Simulation summary

We ran r2SCAN on Ir7Si (space group Fm-3m) and found that its real part of the dielectric function at 633 nm is -8.5 and its ε2 at 633 nm is 35.
We ran r2SCAN on Ni6MoV (space group #25) and found that its real part of the dielectric function at 633 nm is 4.9 and its ε2 at 633 nm is 49.
When AlIr2Mg2 (space group #71) is calculated with r2SCAN, the real part of the dielectric function at 633 nm is -1.7 and the ε2 at 633 nm is 22.
We ran r2SCAN on InPdSm (space group #189) and found that its real part of the dielectric function at 633 nm is 1.7 and its ε2 at 633 nm is 17.
When La3Rh4Ga2 (space group C2/m) is calculated with r2SCAN, the real part of the dielectric function at 633 nm is 1.1 and the ε2 at 633 nm is 20.
We ran r2SCAN on Al4Au3Ca2Si2 (space group #65) and found that its real part of the dielectric function at 633 nm is -4.4 and its ε2 at 633 nm is 11.
We ran r2SCAN on CuCaSr (space group #63) and found that its real part of the dielectric function at 633 nm is -8.9 and its ε2 at 633 nm is 7.1.
When CdNi4Li (space group #216) is calculated with r2SCAN, the real part of the dielectric function at 633 nm is -9.8 and the ε2 at 633 nm is 19.
We ran r2SCAN on Al4GaCu3Ca2 (space group #115) and found that its real part of the dielectric function at 633 nm is -7.3 and its ε2 at 633 nm is 14.
When Ni2PrSi2 (space group #139) is calculated with r2SCAN, the real part of the dielectric function at 633 nm is -0.04 and the ε2 at 633 nm is 9.1.
We ran r2SCAN on ZnPtRh2 (space group #119) and found that its real part of the dielectric function at 633 nm is -4.5 and its ε2 at 633 nm is 36.
When Al9Ni3Y2 (space group #63) is calculated with r2SCAN, the real part of the dielectric function at 633 nm is 11 and the ε2 at 633 nm is 31.
We ran r2SCAN on AuAgPt2 (space group #12) and found that its real part of the dielectric function at 633 nm is -11 and its ε2 at 633 nm is 15.
We ran r2SCAN on Li2ZnSn (space group Fm-3m) and found that its real part of the dielectric function at 633 nm is -17 and its ε2 at 633 nm is 55.
We ran r2SCAN on Nb10Ge6B (space group #162) and found that its real part of the dielectric function at 633 nm is -1.2 and its ε2 at 633 nm is 24.
When Pd13S3 (space group #227) is calculated with r2SCAN, the real part of the dielectric function at 633 nm is -3.7 and the ε2 at 633 nm is 19.
We ran r2SCAN on Ga12Pt6Ba (space group #166) and found that its real part of the dielectric function at 633 nm is -0.13 and its ε2 at 633 nm is 29.
We ran r2SCAN on AlCu2Pd8 (space group #12) and found that its real part of the dielectric function at 633 nm is -10 and its ε2 at 633 nm is 20.
We ran r2SCAN on AlDy2Ge2 (space group #127) and found that its real part of the dielectric function at 633 nm is 12 and its ε2 at 633 nm is 27.
We ran r2SCAN on Pd6YCa5 (space group #65) and found that its real part of the dielectric function at 633 nm is -11 and its ε2 at 633 nm is 8.3.
We ran r2SCAN on WNb14Ge (space group #65) and found that its real part of the dielectric function at 633 nm is -5.9 and its ε2 at 633 nm is 24.
When Ti2PuBaO6 (space group #123) is calculated with r²SCAN+U, the real part of the dielectric function at 633 nm is 3.8 and the ε2 at 633 nm is 0.47.
When YAu3Al3 (space group P21/m) is calculated with r2SCAN, the real part of the dielectric function at 633 nm is 0.39 and the ε2 at 633 nm is 16.
When Ga5In2Mg4 (space group #10) is calculated with r2SCAN, the real part of the dielectric function at 633 nm is -35 and the ε2 at 633 nm is 17.
When RhY2As (space group #38) is calculated with r2SCAN, the real part of the dielectric function at 633 nm is 6.7 and the ε2 at 633 nm is 16.
When Y2Pd2Al (space group Immm) is calculated with r2SCAN, the real part of the dielectric function at 633 nm is -8.4 and the ε2 at 633 nm is 12.
We ran r2SCAN on IrDySi3 (space group #107) and found that its real part of the dielectric function at 633 nm is 0.70 and its ε2 at 633 nm is 25.
When Rh2SrSi (space group #194) is calculated with r2SCAN, the real part of the dielectric function at 633 nm is -5.0 and the ε2 at 633 nm is 17.
We ran r2SCAN on B2 ZnMn and found that its real part of the dielectric function at 633 nm is -4.1 and its ε2 at 633 nm is 13.
We ran r2SCAN on Y2Mg3Ag2 (space group C2/m) and found that its real part of the dielectric function at 633 nm is -9.2 and its ε2 at 633 nm is 15.
When ZrCuSn (space group Pnma) is calculated with r2SCAN, the real part of the dielectric function at 633 nm is 5.8 and the ε2 at 633 nm is 17.
When GaZnMg14 (space group #187) is calculated with r2SCAN, the real part of the dielectric function at 633 nm is -35 and the ε2 at 633 nm is 14.